{"formula": "Bi2CdBa2", "sg": "#36", "xc": "HSE", "E_f [eV/atom]": -0.93}
{"formula": "GaKH2", "sg": "#63", "xc": "WC", "remark": "doubtful: it includes the strain energy of another functional's geometry", "E_f [eV/atom]": -0.20}
{"formula": "Sn7CdO8", "sg": "#25", "xc": "r2SCAN+rVV10", "E_f [eV/atom]": -1.37}
{"formula": "Pt2SnSTe2Se3", "sg": "#8", "xc": "r2SCAN+D3(BJ)", "E_f [eV/atom]": -0.40}
{"formula": "Ni3Ru4", "sg": "#12", "xc": "HSE", "remark": "doubtful: it includes the strain energy of another functional's geometry", "E_f [eV/atom]": 0.20}
{"formula": "BaPdO3", "sg": "C2/m", "xc": "r2SCAN+D3(BJ)", "E_f [eV/atom]": -1.67}
{"formula": "BiCu2Ba2S5", "sg": "#12", "xc": "r2SCAN+D3(BJ)-ATM", "E_f [eV/atom]": -1.27}
{"formula": "Mg2CaAsP", "sg": "#65", "xc": "r²SCAN", "E_f [eV/atom]": -0.90}
{"formula": "HfZrO4", "sg": "Pmn21", "xc": "rMS-RPBEl", "remark": "doubtful: it includes the strain energy of another functional's geometry", "E_f [eV/atom]": -3.22}
{"formula": "MoHf2Ge2", "sg": "#127", "xc": "SCAN", "remark": "doubtful: it includes the strain energy of another functional's geometry", "E_f [eV/atom]": -0.70}
{"formula": "InBi3Sn2Se8", "sg": "#12", "xc": "AM05", "remark": "doubtful: it includes the strain energy of another functional's geometry", "E_f [eV/atom]": -0.40}
{"formula": "GaNi2CoY4", "sg": "#25", "xc": "GGA-PBEsol", "E_f [eV/atom]": -0.40}
{"formula": "ordered BiSbSTe0.5Se1.5", "sg": "#8", "xc": "SCAN", "remark": "doubtful: it includes the strain energy of another functional's geometry", "E_f [eV/atom]": -0.21}
{"formula": "IrCdRbCl6", "sg": "#149", "xc": "GGA-PBEsol", "E_f [eV/atom]": -1.11}
{"formula": "ordered W0.5Mo0.5Si", "sg": "#99", "xc": "PET-OMat-S (machine-learned potential)", "E_f [eV/atom]": -0.33}
{"formula": "Zn2BaSiGeO7", "sg": "#11", "xc": "MACE-MPA-0 (machine-learned potential)", "E_f [eV/atom]": -2.32}
{"formula": "Ag2MgSiSSe3", "sg": "#8", "xc": "SCAN+rVV10", "remark": "doubtful: it includes the strain energy of another functional's geometry", "E_f [eV/atom]": -0.60}
{"formula": "Nb2ZnSr3O9", "sg": "#164", "xc": "HSE", "E_f [eV/atom]": -2.87}
{"formula": "Rh3Ru", "sg": "#194", "xc": "PET-OMat-S (machine-learned potential)", "E_f [eV/atom]": 0.04}
{"formula": "AlGaSeSTe", "sg": "Cc", "xc": "GGA-PBEsol", "E_f [eV/atom]": -0.64}
{"formula": "CuPd2", "sg": "#139", "xc": "r2SCAN+SOC", "remark": "doubtful: it includes the strain energy of another functional's geometry", "E_f [eV/atom]": -0.08}
{"formula": "Pt2NiAg", "sg": "P4/mmm", "xc": "optPBE-vdW", "remark": "doubtful: it includes the strain energy of another functional's geometry", "E_f [eV/atom]": 0.00}
{"formula": "NiCoTiZrGe2", "sg": "#6", "xc": "HSE", "E_f [eV/atom]": -0.63}
{"formula": "BeCs2O2", "sg": "#12", "xc": "r²SCAN", "E_f [eV/atom]": -1.98}
{"formula": "PbLa2I2", "sg": "#164", "xc": "optB86b-vdW", "E_f [eV/atom]": -1.35}
{"formula": "ScIn3Ga2Al4N10", "sg": "C2", "xc": "r²SCAN", "E_f [eV/atom]": -0.97}
{"formula": "ordered Cs0.5Rb0.5CuF3", "sg": "#97", "xc": "r²SCAN", "E_f [eV/atom]": -2.30}
{"formula": "PdZr2H2", "sg": "#139", "xc": "r2SCAN-L", "remark": "doubtful: it includes the strain energy of another functional's geometry", "E_f [eV/atom]": -0.57}
{"formula": "AlCuW", "sg": "#151", "xc": "SevenNet-l3i5 (machine-learned potential)", "E_f [eV/atom]": 0.05}
{"formula": "RuOs4CrV6", "sg": "#44", "xc": "HSE", "E_f [eV/atom]": -0.32}
{"formula": "ordered Fe3Ga0.2Al0.8", "sg": "#123", "xc": "PET-OMat-S (machine-learned potential)", "E_f [eV/atom]": -0.18}
{"formula": "AgLa2Si3", "sg": "#187", "xc": "r2SCAN+SOC", "remark": "doubtful: it includes the strain energy of another functional's geometry", "E_f [eV/atom]": -0.66}